First-principles data

| Compound | Case | Functional | Remark | Result |
|---|---|---|---|---|
| beta-Si3N4 (0001) (clean surface) | surface Si atom (bonded to 3 N, and to O of the adsorbate; 0.2 Å below the adsorbate-free surface's top heavy atom) beside intact adsorbed Ti(OiPr)4, adsorbed at an areal density of 0.67/nm² | r²SCAN ΔSCF on r²SCAN+rVV10 geometries | its lab check passed, but had no case like this; the surface is metastable, as it has a lower form | EB(Si 2p3/2) (adsorbate-free surface E_vac = 0, calibrated to one experimental line) 107.08 eV; silicon 2p3/2 core-electron binding energy shift (ΔCEBE) from the same level in the substrate 0.27 eV; Si 2p3/2 initial-state shift vs. the substrate line 0.23 eV; final-state contribution to the Si 2p3/2 core-level shift relative to the substrate peak 0.04 eV |
| fluorinated (-111) facet of m-HfO2 (θ_F = 18.3 nm⁻²) | Si atom (bonded to 3 H and N) of intact adsorbed SiH3(NiPr2), adsorbed at an areal density of 0.76/nm² | r²SCAN ΔSCF on r²SCAN+rVV10 geometries | its lab check passed, but had no case like this; the surface is metastable, as it has a lower form; a bond of the surface opens | EB(Si 2p3/2) (adsorbate-free surface E_vac = 0, calibrated to one experimental line) 106.84 eV |
| bare Co(0001) | Si atom (bonded to H and 3 N) of intact adsorbed SiH(NMe2)3, coverage 1.19 per nm² | RPBE ΔSCF on r²SCAN+rVV10 geometries | its lab check passed, but had no case like this; at best metastable, as a reacted form is lower | EB(Si 2p3/2) (EF = 0, calibrated to one experimental line) 101.17 eV |
| clean C54-TiSi2(001) | surface Si atom (bonded to 2 Si and 4 Ti, and to W of the adsorbate; 0.1 Å above the adsorbate-free surface's top heavy atom; one of 2 alike) beside reacted WCl6 (split into Cl3W (on Si and Ti) and 3 × Cl (on Ti)), adsorbed at an areal density of 0.64/nm² | RPBE ΔSCF on r²SCAN+rVV10 geometries | its lab check passed, but had no case like this; the thin slab distorts; the surface is metastable, as it has a lower form; other products may be lower | EB(Si 2p3/2) (EF = 0, calibrated to one experimental line) 98.97 eV; silicon 2p3/2 core-electron binding energy shift (ΔCEBE) from the same level in the substrate -0.11 eV |
| OH-terminated α-cristobalite SiO2(101) bearing 4.9 single Si–OH groups per square nanometer | Si atom (in H5O3Si2; bonded to H, O and Si, and to O of the surface) of the adsorbed product of the step O-SiH2(SiH3)* + O3 → O-SiH(SiH3)(OOOH)* (earlier: Si3H8 binds at O-H and loses SiH3 as SiH4), adsorbed at an areal density of 0.61/nm² | r²SCAN ΔSCF on r²SCAN+rVV10 geometries | its lab check passed, but had no case like this; the product may have lower forms | EB(Si 2p3/2) (adsorbate-free surface E_vac = 0, calibrated to one experimental line) 107.32 eV; silicon 2p3/2 core-electron binding energy shift (ΔCEBE) from the same level in the substrate -1.33 eV; Si 2p3/2 initial-state shift vs. the substrate line -0.94 eV; final-state contribution to the Si 2p3/2 core-level shift relative to the substrate peak -0.39 eV |
| 2×1-reconstructed Si(100) slab with both atoms of every dimer singly F-terminated | surface Si atom (bonded to F and 2 Si, and to F of the adsorbate; 1.5 Å below the adsorbate-free surface's top heavy atom) beside reacted NF3 (split into N (on Si) and 3 × F (on Si)), adsorbed at an areal density of 0.85/nm² | HSE06 ΔSCF on r²SCAN+rVV10 geometries | other products may be lower | EB(Si 2p3/2) (adsorbate-free surface E_vac = 0, calibrated to one experimental line) 107.88 eV; silicon 2p3/2 core-electron binding energy shift (ΔCEBE) from the same level in the substrate 2.16 eV |
| bare Si0.5Ge0.5(100), with buckled dimers (p(2×2)) | surface Si atom (bonded to 3 Ge, and to O of the adsorbate; 1.6 Å below the adsorbate-free surface's top heavy atom) beside adsorbed atomic O, coverage 0.82 per nm² | r²SCAN ΔSCF on r²SCAN+rVV10 geometries | one random arrangement of the alloy; a bond of the surface opens | EB(Si 2p3/2) (adsorbate-free surface E_vac = 0, calibrated to one experimental line) 104.93 eV; silicon 2p3/2 core-electron binding energy shift (ΔCEBE) from the same level in the substrate 0.72 eV; Si 2p3/2 initial-state shift vs. the substrate line 0.54 eV; final-state contribution to the Si 2p3/2 core-level shift relative to the substrate peak 0.18 eV |
| OH-terminated amorphous InGaZnO4 (6.9 OH nm⁻²) | Si atom (bonded to 2 H and 2 N, and to O of the surface) of intact adsorbed SiH2(NHtBu)2, adsorbed at an areal density of 0.43/nm² | HSE06 ΔSCF on r²SCAN+rVV10 geometries | its lab check passed, but had no case like this; one small patch, and a learned potential made the glass; the surface is metastable, as it has a lower form; a bond of the surface opens | EB(Si 2p3/2) (adsorbate-free surface E_vac = 0, calibrated to one experimental line) 105.55 eV |
| uncovered (110) face of molybdenum | Si atom (bonded to 3 O and C) of intact adsorbed (3-aminopropyl)triethoxysilane, adsorbed at an areal density of 0.65/nm² | PBEsol ΔSCF on r²SCAN+rVV10 geometries | its lab check passed, but had no case like this | EB(Si 2p3/2) (EF = 0, calibrated to one experimental line) 102.47 eV |
| clean monoclinic ZrO2(-111) surface | Si atom (bonded to O and 3 C) of intact adsorbed SiMe3(OMe), adsorbed at an areal density of 0.75/nm² | PBEsol ΔSCF on r²SCAN+rVV10 geometries | its lab check passed, but had no case like this; at best metastable, as a reacted form is lower | EB(Si 2p3/2) (adsorbate-free surface E_vac = 0, calibrated to one experimental line) 106.60 eV |
| W(110)-(2×1) with 0.5 ML of O in threefold hollow sites | Si atom (in SiH3; bonded to 3 H, and to 3 W of the surface) of the adsorbed product of the step SiH3(NiPr2) → SiH3* + NiPr2*, adsorbed at an areal density of 0.88/nm² | r²SCAN ΔSCF on r²SCAN+rVV10 geometries | its lab check passed, but had no case like this; the product may have lower forms | EB(Si 2p3/2) (EF = 0, calibrated to one experimental line) 99.41 eV |
| bare anatase TiO2(101) | Si atom (bonded to 3 Cl and Si; one of 2 alike) of intact adsorbed Si2Cl6, coverage 0.86 per nm² | PBEsol ΔSCF on r²SCAN+rVV10 geometries | its lab check passed, but had no case like this; at best metastable, as a reacted form is lower | EB(Si 2p3/2) (adsorbate-free surface E_vac = 0, calibrated to one experimental line) 108.57 eV |